Calculations on fcc Au symmetric tilt Σ5 (310)/[001] GB with N solute (0.54 nm² per solute atom) with r2SCAN meta-GGA (remark: not checked against measurements) yield a free-surface segregation energy from an interstitial site in bulk Au (negative if bound) (solute at its most stable site on either fracture surface) of -1.36 eV.